Calculated properties

LC-ωPBE-D3(BJ)/SMD//B3LYP-D4 gives aq. Cl2 oxidation of Ge(SiH3)(OH)2-SiH3 (Ge-Si bond, SiGe cluster model) (extra explicit H2O: 3, etchant: 1 mol/L, mechanism: one-step oxidation) (remark: this method missed its lab check; the change with temperature is unreliable; ωB97M-V's barriers for Ge and SiGe are far above those from measured etch rates) a log10 of the per-bond transition state theory rate in s⁻¹ at 80 °C in 1 M etchant of -2.3.
r2SCAN-D4/SMD//B3LYP-D4 gives the aqueous cleavage of the Si-O bond of Si(OH)3-OH by HF with acetic acid (associative reaction path, 1 M etchant as a preformed complex, 3 added explicit waters) (remark: this method missed its lab check; the change with temperature is unreliable) a lg(k/s⁻¹) per bond from Eyring theory at 80 °C and c(preassociated etchant) = 1 mol/L of 5.5.
PBE0-D3(BJ)/SMD//B3LYP-D4 gives Si-O bond breaking by acid hydrolysis (H3O⁺, aqueous) in the Si(OH)2F-OSiH3 cluster model of SiO2 (plus 2 explicit H2O, etchant conc. 1 M, proceeding associatively) (remark: this method missed its lab check; the change with temperature is unreliable; probably too high, as the hydronium must stay beside the bond) a log10 of the per-bond transition state theory rate in s⁻¹ at 80 °C in 1 M etchant of -0.7 and a log10 of the per-bond transition state theory rate in s⁻¹ at 160 °C in 1 M etchant of 0.2.
ωB97M-V/C-PCM//B3LYP-D4 predicts that Si–N bond cleavage in Si(NH2)3-NHCH3 (a cluster model of SiCN) by HF in aqueous solution (plus 3 explicit H2O, etchant conc. 1 M, proceeding associatively) (remark: this method missed its lab check; the change with temperature is unreliable; ωB97M-V's Si-N barriers are far below those from measured etch rates) has a log10 of the per-bond transition state theory rate in s⁻¹ at 80 °C in 1 M etchant of 8.8.
LC-ωPBE-D3(BJ)/SMD//B3LYP-D4 predicts that the aqueous cleavage of the Si-O bond of Si(CH2Cl)(OH)2-OSiH3 (a cluster model of a low-k film or a silane's monolayer) by OH⁻ (plus 3 explicit H2O, etchant conc. 1 M, proceeding associatively) (remark: this method missed its lab check; the change with temperature is unreliable) has a log10 of the per-bond transition state theory rate in s⁻¹ at 80 °C in 1 M etchant of 3.6.
ωB97M-V/C-PCM//B3LYP-D4 predicts that the wet-etch step in which aqueous F⁻ breaks the Si-Ge bond of the SiGe cluster model SiH(GeH3)(SiH3)-GeH3 (plus 3 explicit H2O, etchant conc. 1 M, proceeding associatively) (remark: this method missed its lab check; the change with temperature is unreliable; ωB97M-V's barriers for Ge and SiGe are far above those from measured etch rates) has a log10 of the per-bond transition state theory rate in s⁻¹ at 80 °C in 1 M etchant of -1.4.
ωB97M-V/C-PCM//B3LYP-D4 gives the Zn-O bond-breaking reaction between H3PO4 and Zn(OH)(H2O)2-OIn(OH)2(H2O) in water (model cluster for oxides of In, Ga, Zn or Sn, including IGZO and ITO) (microsolvated by 3 extra waters, 1 mol/L etchant, metal binds the entering ligand first) (remark: this method missed its lab check; the change with temperature is unreliable; the metal has fewer neighbors than in many solids, so may react far more easily than its film; the metal may hold too few waters; ωB97M-V's barriers on metals are below measured ones; forms with a further bridge, which can be much lower, were left out) a log10 of the per-bond transition state theory rate in s⁻¹ at 80 °C in 1 M etchant of 9.0 and a log10 of the per-bond transition state theory rate in s⁻¹ at 160 °C in 1 M etchant of 9.7.
LC-ωPBE-D3(BJ)/SMD//B3LYP-D4 predicts that the aqueous cleavage of the Ge-H bond of GeH(GeH3)2-H (a cluster model of germanium) by water (helped by HF) (3 further explicit waters, etchant at 1 mol/L, direct path with no adduct) (remark: this method missed its lab check; the change with temperature is unreliable; ωB97M-V's barriers for Ge and SiGe are far above those from measured etch rates) has a log10 of the per-bond transition state theory rate in s⁻¹ at 80 °C in 1 M etchant of -11.7.
DLPNO-CCSD(T)/CBS//B3LYP-D4 plus ωB97M-V/SMD solvation predicts that the aqueous cleavage of the Si-O bond of Si(OH)3-OH by acid hydrolysis with H3O⁺ (3 further explicit waters, etchant at 1 mol/L, associative path) (remark: this method missed its lab check; the change with temperature is unreliable; probably too high, as the hydronium must stay beside the bond) has a log10 of the per-bond transition state theory rate in s⁻¹ at 80 °C in 1 M etchant of 0.6 and a log10 of the per-bond transition state theory rate in s⁻¹ at 160 °C in 1 M etchant of 1.1.
PBE0-D3(BJ)/SMD//B3LYP-D4 predicts that the Si–N bond-breaking reaction between H2F3⁻ and a cluster mimicking silicon nitride (Si(NH2)3-NH2) under aqueous conditions (plus 3 explicit H2O, etchant conc. 1 M, proceeding associatively) (remark: this method missed its lab check; the change with temperature is unreliable; ωB97M-V's Si-N barriers are far below those from measured etch rates) has a log10 of the per-bond transition state theory rate in s⁻¹ at 80 °C in 1 M etchant of 9.3.
PBE0-D3(BJ)/SMD//B3LYP-D4 gives the aqueous cleavage of the Sb-O bond of Sb(OH)2-OSb(OH)2 (a cluster model of the native oxide of a III-V compound of Sb) by HF (plus 3 explicit H2O, etchant conc. 1 M, proceeding associatively) (remark: this method missed its lab check; the change with temperature is unreliable) a log10 of the per-bond transition state theory rate in s⁻¹ at 80 °C in 1 M etchant of 6.9.
r2SCAN-D4/SMD//B3LYP-D4 gives HF2⁻ attack on a SiH2(GeH3)-GeH3 cluster representing SiGe with Si–Ge bond rupture in aqueous medium (plus 3 explicit H2O, etchant conc. 1 M, proceeding associatively) (remark: this method missed its lab check; the change with temperature is unreliable; rough, as its top isn't a saddle; ωB97M-V's barriers for Ge and SiGe are far above those from measured etch rates) a log10 of the per-bond transition state theory rate in s⁻¹ at 80 °C in 1 M etchant of -0.1.
LC-ωPBE-D3(BJ)/SMD//B3LYP-D4 gives Ge–O hydrolysis (cluster: Ge(OH)3-OGeH3, model for: GeO2, reagent and solvent: water) (pure water, 3 explicit water molecules added, via the associative pathway) (remark: this method missed its lab check; the change with temperature is unreliable) a log10(k_Eyring/s⁻¹) per bond at 80 °C in pure water of 1.2 and a log10(k_Eyring/s⁻¹) per bond at 160 °C in pure water of 1.5.
PBE0-D3(BJ)/SMD//B3LYP-D4 predicts that Si–Si bond breaking by HF attack on SiH2(SiH3)-SiH3 in water (cluster model for Si) (no further explicit waters, etchant at 1 mol/L, direct path with no adduct) (remark: this method missed its lab check; the change with temperature is unreliable) has a log10 of the per-bond transition state theory rate in s⁻¹ at 80 °C in 1 M etchant of -15.9.
LC-ωPBE-D3(BJ)/SMD//B3LYP-D4 predicts that the aqueous cleavage of the Ti-N bond of Ti(OOH)(OH)2-NHTi(OH)3 (a cluster model of titanium nitride in peroxide) by acid hydrolysis with H3O⁺ (3 further explicit waters, etchant at 1 mol/L, hydrolysis) (remark: this method missed its lab check; the change with temperature is unreliable; the metal has fewer neighbors than in many solids, so may react far more easily than its film; the metal may hold too few waters; ωB97M-V's barriers on metals are below measured ones; forms with a further bridge, which can be much lower, were left out) has a log10 of the per-bond transition state theory rate in s⁻¹ at 80 °C in 1 M etchant of 6.6 and a log10 of the per-bond transition state theory rate in s⁻¹ at 160 °C in 1 M etchant of 5.8.
PBE0-D3(BJ)/SMD//B3LYP-D4 predicts that Si–Si bond cleavage in the silicon cluster model Si(SiH3)F2-SiH3 by aqueous HO2⁻ with the O–O bond left intact (plus 3 explicit H2O, etchant conc. 1 M, proceeding associatively) (remark: this method missed its lab check; the change with temperature is unreliable; rough, as its top isn't a saddle) has a log10 of the per-bond transition state theory rate in s⁻¹ at 80 °C in 1 M etchant of 2.8.
r2SCAN-D4/SMD//B3LYP-D4 predicts that the aqueous cleavage of the Si-Ge bond of Si(OSiH3)2(GeH3)-GeH3 (a cluster model of SiGe under its native oxide) by F⁻ (plus 3 explicit H2O, etchant conc. 1 M, proceeding associatively) (remark: this method missed its lab check; the change with temperature is unreliable; rough, as its top isn't a saddle; ωB97M-V's barriers for Ge and SiGe are far above those from measured etch rates) has a log10 of the per-bond transition state theory rate in s⁻¹ at 80 °C in 1 M etchant of 5.2.
PBE0-D3(BJ)/SMD//B3LYP-D4 gives OH⁻ attack on a Zr(OH)2F-OZr(OH)3 cluster representing ZrO2 with Zr–O bond rupture in aqueous medium (hydrolytic pathway, 1 M etchant, 3 added explicit waters) (remark: this method missed its lab check; the change with temperature is unreliable; the metal has fewer neighbors than in many solids, so may react far more easily than its film; the metal may hold too few waters; ωB97M-V's barriers on metals are below measured ones; forms with a further bridge, which can be much lower, were left out) a log10 of the per-bond transition state theory rate in s⁻¹ at 80 °C in 1 M etchant of 5.7.
ωB97M-V/C-PCM//B3LYP-D4 predicts that the aqueous cleavage of the Si-Si bond of SiF-Si under the dimer of a nine-atom cage cut from Si(100) and capped with H (a cluster model of silicon) by HF (plus 3 explicit H2O, etchant conc. 1 M, proceeding associatively) (remark: this method missed its lab check; the change with temperature is unreliable) has a log10 of the per-bond transition state theory rate in s⁻¹ at 80 °C in 1 M etchant of -2.8.
r2SCAN-D4/SMD//B3LYP-D4 gives aqueous-phase H2O2 oxidation of the Ge-H bond in the GeH(GeH3)2-H cluster model of Ge (no further explicit waters, etchant at 1 mol/L, one-step oxidation) (remark: this method missed its lab check; the change with temperature is unreliable; a closed shell was kept, though an open one is lower; B3LYP-D4 and ωB97M-V disagree, so the saddle may be misplaced; ωB97M-V's barriers for Ge and SiGe are far above those from measured etch rates) a log10 of the per-bond transition state theory rate in s⁻¹ at 80 °C in 1 M etchant of -0.7.
ωB97M-V/C-PCM//B3LYP-D4 gives the oxidation of the Ge–Ge bond in the germanium cluster model GeHF2–GeH3 by peracetic acid in aqueous solution (with 3 extra water molecules treated explicitly, 1 mol L⁻¹ etchant, oxidation via a multistep mechanism) (remark: this method missed its lab check; the change with temperature is unreliable; ωB97M-V's barriers for Ge and SiGe are far above those from measured etch rates) a log10 of the per-bond transition state theory rate in s⁻¹ at 80 °C in 1 M etchant of -7.5.
ωB97M-V/C-PCM//B3LYP-D4 predicts that Ga-As scission by HOAc (aqueous, GaAs modeled as the cluster Ga(OH)2(H2O)-AsH2) (microsolvated by 3 extra waters, 1 mol/L etchant, metal binds the entering ligand first) (remark: this method missed its lab check; the change with temperature is unreliable; a lower path may exist; the metal has fewer neighbors than in many solids, so may react far more easily than its film; the metal may hold too few waters; ωB97M-V's barriers on metals are below measured ones) has a log10 of the per-bond transition state theory rate in s⁻¹ at 80 °C in 1 M etchant of -4.8.
DLPNO-CCSD(T)/CBS//B3LYP-D4 plus ωB97M-V/SMD solvation gives the aqueous-phase reaction of HF, aided by H3O⁺, with the silicon nitride model compound Si(NH2)3-NHSiH3 to break the Si–N bond (associative reaction path, 1 M etchant as a preformed complex, 3 added explicit waters) (remark: this method missed its lab check; the change with temperature is unreliable; probably overstates the barrier, as another protonated group would leave first; another path, with a much lower barrier, may be taken instead; ωB97M-V's Si-N barriers are far below those from measured etch rates) a lg(k/s⁻¹) per bond from Eyring theory at 80 °C and c(preassociated etchant) = 1 mol/L of 3.9.
LC-ωPBE-D3(BJ)/SMD//B3LYP-D4 predicts that the oxidative reaction of the HO2⁻ ion with the Ge–Ge linkage of Ge(OH)3–GeH3 (a molecular model of germanium) in aqueous medium (with 3 extra water molecules treated explicitly, 1 mol L⁻¹ etchant, oxidation via a multistep mechanism) (remark: this method missed its lab check; the change with temperature is unreliable; ωB97M-V's barriers for Ge and SiGe are far above those from measured etch rates) has a log10 of the per-bond transition state theory rate in s⁻¹ at 80 °C in 1 M etchant of -3.8.